r2SCAN run on O vacancy with added H near the interface of orthorhombic Hf0.5Zr0.5O2(100) on amorphous SiO2, 0.7 Å into the orthorhombic Hf0.5Zr0.5O2 from interface 1 (remark: one site in one model; a metastable level in HSE06; the passivant doesn't stay bonded at the defect; includes a wider rearrangement of the stack; its depth differs with its charge; the same calculation in HSE06 missed its lab check) finished: trap level Et(+3/+2) referenced to EV of orthorhombic Hf0.5Zr0.5O2 = 4.23 eV